Calculated properties

Within r2SCAN+rVV10, CePdI6 (space group P-31m, trigonal) is found to have an absolute value of the spin moment μS at the Ce site (SOC included) of 0.23 Bohr magnetons and an absolute value of the spin moment μS at the Pd site (SOC included) of 0.82 Bohr magnetons.
Within r2SCAN with spin–orbit coupling, KBrO2F2 (space group Cmcm) is found to have a r²SCAN energy gap with spin-orbit interaction of 4.71 eV.
LiYNpS4 (space group Imma, orthorhombic) was studied in DFT-HSE06, where its computed smallest direct band-gap energy Eg,dir equals 2.73 eV.
C8H12CdN10O2 (space group Cc, monoclinic) was studied in r2SCAN+rVV10, where its first-neighbor distance r(N–H) equals 1.04 angstrom, its first-neighbor distance r(C–H) equals 1.09 angstrom, its first-neighbor distance r(C–O) equals 1.23 angstrom, its NN N–N separation equals 1.29 angstrom, its first-neighbor distance r(C–N) equals 1.33 angstrom and its first-neighbor distance r(Cd–N) equals 2.24 angstrom.
ScMoMn (space group Imma, orthorhombic) was studied in DFT-r2SCAN, where its average spin moment per Mn atom including induced moments equals 1.91 Bohr magnetons.
Within DFT-r2SCAN, MnCoP6 (space group C2/m) is found to have a magnitude of the Co quadrupole coupling constant of 22.7 MHz and a highest NQR transition frequency for Co of 4.85 MHz.
Ta3Mo4Cr (space group P4/mmm) was studied in DFT-r2SCAN, where its EFG Vzz (Cr) equals -2.32 ×10²¹ V/m², its EFG asymmetry parameter η at the Cr site equals 0.00, its magnitude of the Cr quadrupole coupling constant equals 8.42 MHz and its highest NQR transition frequency for Cr equals 4.21 MHz.
Hf3O (space group R-3c, rhombohedral) was studied in DFT-r2SCAN, where its average partial charge on hafnium by Bader partitioning equals 0.51 e and its average partial charge on oxygen by Bader partitioning equals -1.51 e.